According to DFT-r2SCAN, Pd₁₀In₇ (Cm) has a volume of 17.4 Å³ per atom. According to r2SCAN+rVV10, CoInIrS₄ (Imma) has an energy of formation of -0.56 eV per atom. At the r2SCAN+U level, TiV2O4 (Imma) shows a net moment per magnetic atom with spins free to turn of 0.00 μB. At the DFT-r2SCAN level, TiNbMn₄Sb₂(103) surface (P4/mmm) shows a work function of 3.78 eV. According to r2SCAN+DMFT at 600 K with a fixed double counting, paramagnetic, Y₁₂MnCo₄Pb (Immm) (double counting: fixed, bands: r2scan, kelvin: 600) has a paramagnet's gap by DMFT of 0.0 eV, a paramagnet's largest lasting local moment along one axis by DMFT of 2.90 μB and a largest instantaneous local moment along one axis by DMFT of 3.21 μB. According to r2SCAN+U, SrFe₄V₂O₁₂ (R-3) has a computed least direct gap of 1.93 eV. According to DFT-r2SCAN, Ni2CuSi2 (P21/m) has a density of 6.83 g/cm³, a cohesive energy of 4.81 eV/atom and a states at Fermi level of 0.304 per eV per atom. At the DFT-r2SCAN level, ZrFe₂Ge₂(116) surface (I4/mmm) shows a surface energy of 1.39 J/m².